With r²SCAN+rVV10, we obtain for I41/amd MoB(001) on P42/mnm RuIn3(001) (remark: this method failed a lab check: work of separation) a work of separation of 2.22 J m-2.
Calculations on a CuGaSe2(101)/ZnGeP2(101) junction, fit 2 with r²SCAN+rVV10 (remark: this method missed its lab check) yield a VBO (CuGaSe2 − ZnGeP2) of -0.03 eV and a CBO (CuGaSe2 − ZnGeP2) of -0.86 eV.
With r²SCAN+rVV10, we obtain for P-4m2 Ga2AsP(100) [zincblende (110)] on Pm-3m LaAlO3(110) a work of separation of 1.57 J m-2, a shortest nearest-neighbour distance across the interface of 1.96 Å and an interface dipole of 1.64 eV.
With r²SCAN+rVV10, we obtain for LiNbO3(11-20) deposited on Ba2ZrS4(101) a work of separation of 1.06 J m-2, a shortest nearest-neighbour distance across the interface of 2.03 Å and an interface dipole of 1.11 eV.
Calculations on the Au–Ru bimetal interface with r²SCAN yield an interfacial energy γ of 1.056 J m-2 and a work of separation W_sep of 2.662 J m-2.
Calculations on the AlAs0.3125P0.6875–GaAs0.9375P0.0625 heterointerface, strained to GaAs (001) with HSE06 + SOC yield a CBO (GaAs0.9375P0.0625 − AlAs0.3125P0.6875) of 0.252 eV, a VBO (AlAs0.3125P0.6875 − GaAs0.9375P0.0625) of -0.778 eV, a calculated E_g(AlAs0.3125P0.6875) of 1.880 eV and a calculated E_g(GaAs0.9375P0.0625) of 1.354 eV.
With r²SCAN+rVV10, we obtain for CoAl(110) deposited on Ga2AsP(100) [zincblende (110)] a shortest nearest-neighbour distance across the interface of 2.20 Å and an interface dipole of 0.76 eV.
With r²SCAN+rVV10, we obtain for Ag(001) on top of B-terminated CuAl2-type W2B(001) a work of separation of 2.40 J m-2, an adhesion work (no more than twice the surface energy of the metal) of 2.40 J m-2, a contact angle θ of 31 deg and an equilibrium interfacial distance d_0 of 1.69 Å.
With r²SCAN, we obtain for the Si(111)/Ir2Si interface, with B segregated at the interface an interfacial energy σ of 0.04 J m-2.
With r²SCAN, we obtain for the Zr impurity in Ru at T = 850 K a ΔG_seg (bulk → GB) of -0.585 eV, a segregation energy at the most favorable site of -0.970 eV and a ΔV per solute atom of 6.850 Å³.
Calculations on an Y3GaO6(110)/MnS(100) junction with r²SCAN+rVV10 with HSE06 band edges yield a VBO (Y3GaO6 − MnS) of -2.62 eV and a CBO (Y3GaO6 − MnS) of 0.00 eV.
Calculations on the Ag3Sn(001)/CdZnTe2(001) [zincblende (100)] contact with r²SCAN+rVV10 with HSE06 band edges (remark: this method failed a lab check: a barrier's change between two metals on one substrate) yield an electron barrier height of 0.86 eV and a hole barrier height of 0.67 eV.
Calculations on Cmcm FeAl6(001) on P63/mmc MoTe2(0001) with r²SCAN+rVV10 yield a shortest nearest-neighbour distance across the interface of 2.77 Å and an interface dipole of 0.14 eV.
Calculations on Sc in place of Pt at the interface of PtSi(001) on Si(001) (0.84×10¹⁴ per cm²) with r²SCAN (remark: another sort of site lies lower; the Fermi level reaches a band edge; an idealized interface; this method failed its lab check) yield a dopant-induced shift of the electron Schottky barrier of -0.01 eV.
Calculations on Pt7Cu on ZnTe(110) with r²SCAN yield an interfacial energy σ of 0.53 J m-2.
Calculations on Pt(110) deposited on Sc2O3(110) with r²SCAN+rVV10 yield a shortest nearest-neighbour distance across the interface of 2.10 Å and an interface dipole of 2.01 eV.
With r²SCAN+rVV10 with HSE06 band edges, we obtain for an AlAs(110)/AlGaAs2(112) [zincblende (110)] junction, fit 2 (remark: not checked against measurements) a VBO (AlAs − AlGaAs2) of -0.34 eV and a CBO (AlAs − AlGaAs2) of -0.11 eV.
Calculations on crystalline Ag3Nb on top of a-Al2O3, with 4.5 interfacial O atoms per nm² with r²SCAN (remark: a learned potential made the glass) yield a metal work function after separation from the dielectric of 5.093 eV and an unrelaxed W_ad of 2.596 J m-2.
Calculations on P63/mmc Zr2InN(0001) on Fm-3m CeO2(111) with r²SCAN+rVV10 with HSE06 band edges (remark: this method failed a lab check: a barrier's change between two metals on one substrate) yield an electron barrier height of 0.71 eV and a hole barrier height of 2.77 eV.
Calculations on ZrSiS(001) deposited on Zr3O(10-11) with r²SCAN+rVV10 yield a work of separation of 2.00 J m-2, a shortest nearest-neighbour distance across the interface of 2.44 Å and a contact potential difference (CPD) of 1.60 eV.
With r²SCAN+rVV10, we obtain for P-3m1 SrZn2As2(0001) on P-3m1 ZrS2(0001) a work of separation of 0.38 J m-2, a shortest nearest-neighbour distance across the interface of 2.59 Å and an interface dipole of -0.65 eV.
With r²SCAN+rVV10, we obtain for cubic ZrO2(110) (distorted by relaxation) deposited on FeCo(110) (remark: this method missed its lab check) an out-of-plane high-frequency dielectric constant of the film of 5.02.
With r²SCAN+rVV10 with HSE06 band edges, we obtain for Al(111) on top of rhombohedral perovskite-type LaAlO3(11−20) an electron barrier height of 1.07 eV.
Calculations on ScPt(110) deposited on SrO(100) with r²SCAN+rVV10 yield a shortest nearest-neighbour distance across the interface of 2.03 Å and an interface dipole of 2.70 eV.
Calculations on P-6m2 WN(10-10) on P-3m1 La2O3(0001) with r²SCAN+rVV10 yield a shortest nearest-neighbour distance across the interface of 1.90 Å and an interface dipole of 1.15 eV.
With r²SCAN+rVV10, we obtain for ErMg(100) deposited on AlInAs2(001) [zincblende (100)] (remark: this method failed a lab check: work of separation) a work of separation of 2.61 J m-2.
With r²SCAN+rVV10 with HSE06 band edges, we obtain for a GeF2(100)/CaCO3(10-14) junction a VBO (GeF2 − CaCO3) of 0.55 eV and a CBO (GeF2 − CaCO3) of -1.44 eV.
With r²SCAN, we obtain for largely disordered PbW on top of a-Al2O3 (remark: a learned potential made the glass; this method failed its lab check) an effective work function of 4.044 eV.
Calculations on a CaCN2(01-12)/Lu2SiO5(20-1) junction with r²SCAN+rVV10 with HSE06 band edges yield a VBO (CaCN2 − Lu2SiO5) of 1.44 eV and a CBO (CaCN2 − Lu2SiO5) of -0.22 eV.
With a dielectric-dependent hybrid + SOC, we obtain for the AgNbO3–KNbO3 heterointerface, strained to KNbO3 (001) a VBO (AgNbO3 − KNbO3) of 0.666 eV, a calculated E_g(AgNbO3) of 2.237 eV and a calculated E_g(KNbO3) of 2.889 eV.
With r²SCAN+rVV10, we obtain for Lu2SiO5(10-1) deposited on InP(110) a work of separation of 0.58 J m-2, a shortest nearest-neighbour distance across the interface of 2.20 Å and an interface dipole of 0.36 eV.
With r²SCAN with HSE06 band edges, we obtain for largely disordered LuNi on top of a-Al2O3 (remark: a learned potential made the glass; doubtful) a hole barrier height of 5.302 eV.